First-principles data

Formula  Space group  Method  Elastic constant C44 [GPa]  Poisson's ratio (Hill average)  Longitudinal speed of sound in a polycrystal [km/s]  Transverse speed of sound in a polycrystal [km/s]  Elastic Debye temperature [K]
ScInPbBr6  P312  PET-OMat-S (machine-learned potential)  4.82  0.344  2.163  1.056  105.0
Li2AgBiCl6  R3  PET-MAD-S 1.6+D3(BJ) (machine-learned potential)  10.77  0.325  3.283  1.671  197.4
Ti$_{5}$Ru$_{3}$  P4/mmm, tetragonal  MACE-MPA-0 (machine-learned potential)  64.83  0.308  6.316  3.325  449.1
P4Te3  R-3m  PET-OMAD-S (machine-learned potential)  45.48  0.328  4.165  2.109  254.2
RaSrSTe  R3m, rhombohedral  PET-MAD-S 1.6 (machine-learned potential)  26.54  0.299  3.408  1.825  182.9
Ba$_{2}$HfSe$_{4}$  I4/mmm, tetragonal  PET-OMAD-S+D3(BJ) (machine-learned potential)  15.65  0.301  3.817  2.037  220.1
Cd$_{2}$HgSSe$_{2}$  P3m1, trigonal  N12  14.33  0.354  3.433  1.631  180.9
Ba$_{3}$Cd$_{3}$SbAs$_{2}$H$_{3}$  R3, rhombohedral  PET-OMAD-S (machine-learned potential)  29.06  0.250  3.439  1.985  229.8